| compound | case | method | remark | result |
|---|---|---|---|---|
| LiF(100) surface | ligand transfer F* + SiF3Cl → Cl* + SiF4, which hands Cl to a top Li atom (originally bonded to 5 F), 1.18 nm² cell | r2SCAN+rVV10 | this method missed its lab check on barriers; a lower path may exist | E(TS) − E(adsorbed state) 0.64 eV; transition-state energy relative to the separated reactants 0.23 eV; reverse barrier from the adsorbed products 0.80 eV; overall energy barrier, desorption included (largest energy rise from any state to any later state) 0.64 eV |
| α-AlF3(01-12) at its sixfold site | reaction Al* + 3 F* + CH3SH(g) → Al vacancy + AlF2(SCH3)(g) + HF(g) at a top Al atom (originally bonded to 6 F), 1.92 nm² cell | rev-vdW-DF2//r2SCAN+rVV10 | r2SCAN+rVV10 missed its lab check on which materials etch | overall energy of reaction per atom etched 5.51 eV |
| a bilayer of MoSiGeN4 (N-Si-N-Mo-N-Ge-N from the bottom) in AbBcBbA BcCaCcB stacking | sites lettered from the bottom, anions in capitals | rev-vdW-DF2 with spin-orbit coupling | not checked against measurements | E_VBM(Γ) − E_vac (top side) -5.944 eV; layer 1 contribution to the VBM (layers counted from the bottom) 3 %; layer 2 contribution to the VBM (layers counted from the bottom) 97 %; vacuum-aligned CBM at K (top-side vacuum reference) -5.023 eV; CBM weight on layer 1 from the bottom 100 %; CBM weight on layer 2 from the bottom 0.00 % |
| gaseous SiMe3(hfac) | name: (hexafluoroacetylacetonato)trimethylsilane | binary-encounter-Bethe (BEB) theory on G0W0 levels//ωB97X-D3(BJ) | not checked against measurements | E(σ_max) for electron-impact ionization 92 eV |
| individual C atom on the (0001) surface of Hf | - | GGA-PBEsol | the adatom is metastable, as it's lower once it enters or rearranges the surface | d(ad–Hf), shortest, most stable site 2.06 Å; h_ad at the global-minimum site (zero at the clean surface's outermost atom) 0.39 Å; unsigned Hirshfeld spin moment of the adatom in its ground-state adsorption site 0.00 μB |
| amorphous In-Ga-Zn oxide (In:Ga:Zn = 4:1:1) | O atom (bonded to 4 In; 2.99 Å from the defect) at interstitial H (charge -1; as H on metal; nearest metals In at 1.8 Å, In at 2.1 Å, Zn at 3.0 Å, In at 3.1 Å and In at 3.4 Å) | r²SCAN | such values missed their lab check; a learned potential made the glass; usually not the lowest form at this charge | oxygen-17 quadrupolar coupling C_Q 2.57 MHz; η (EFG) 0.20 |
| HfO2 in the monoclinic P21/c phase, Y substituting on 6.25% of cation sites and H on 3.12% of anion sites | stress-free, one quasi-random Hf30Y2O62H2 cell | HSE06 | not checked against measurements | calculated energy gap (counting any defect levels) 5.86 eV |
| B substituting for Ti in amorphous Ti42Si8N50 | mean over sites | r²SCAN | not checked against measurements; a learned potential made the glass | substitutional energy with respect to bulk boron and bulk titanium 2.76 eV |
| gaseous SiBr(OMe)2 | name: bromodimethoxosilicon | G0W0@ωB97X-D3(BJ)//ωB97X-D3(BJ) | not checked against measurements | vertical ionization energy from occupied level 13 (counted from the HOMO, degenerate levels as one) 16.2 eV; vertical ionization energy from occupied level 14 (counted from the HOMO, degenerate levels as one) 16.8 eV; vertical ionization energy from occupied level 15 (counted from the HOMO, degenerate levels as one) 18.1 eV; vertical ionization energy from occupied level 16 (counted from the HOMO, degenerate levels as one) 22.7 eV; vertical ionization energy from occupied level 17 (counted from the HOMO, degenerate levels as one) 23.3 eV; vertical ionization energy from occupied level 18 (counted from the HOMO, degenerate levels as one) 24.0 eV |
| elementary step CH3CH2CH2CH3* → CH3CH2CH2CH2* + H* on the Al/Cu-terminated η2-CuAl(001) surface, with cell axes ordered b < c < a | - | harmonic transition-state theory on RPBE//rev-vdW-DF2 | the reactant is unbound in this method, so this means little | log10(k_1/s⁻¹), forward step, T = 200 °C -3.6; log10(k_1/s⁻¹), forward step, T = 300 °C -0.9; log10(k_1/s⁻¹), forward step, T = 400 °C 1.0 |
| wurtzite zinc(II) oxide | H_i-Sn_Zn pair, net spin 1 μB at charge +2 and 0 μB at charge +1 | HISS + one-dimensional multiphonon theory with HSE06 coupling | one charge is never the lowest (negative U); the pair isn't bound at some charges; such values missed their lab check badly, and real capture can be far faster | direct MPE hole capture cross section at 300 K (initial charge +1) 8.2e-19 cm² |
| amorphous SiO2 on amorphous InGaZnO4 (model 2) | In atom (bonded to 5 O at 2.09 to 2.36 Å and 1 H at 2.12 Å; bonded to the added H; 0.4 Å into the amorphous InGaZnO4 from the interface) at an O vacancy with added H (charge +1; 1.0 Å into the amorphous InGaZnO4 from the interface) in a stack | HSE06 ΔSCF | atoms' shifts narrowly missed their lab check; one small model of the interface; includes a wider rearrangement of the stack | In 3d core-level shift (CLS) referenced to the same atom in the defect-free cell 0.84 eV |